First-principles data

Compound; Symmetry; System; Method; Remark; Result
monoclinic GeSi₂O₆; C2; -; DFT (PBEsol); doubtful; orientationally averaged effective hole mass (harmonic average) 3.362 m₀
tetragonal Hf₂Rh; I4/mcm; +1% (100) biaxial strain; DFT (r2SCAN); -; "c 5.720 Å; ρ 13.09 g cm⁻³; mean nearest-neighbour distance 2.753 Å; d_min(Rh–first shell) 2.753 Å; longest Rh–neighbour distance in the first coordination sphere 2.860 Å; strain component in the direction normal to (100) -1.419 %"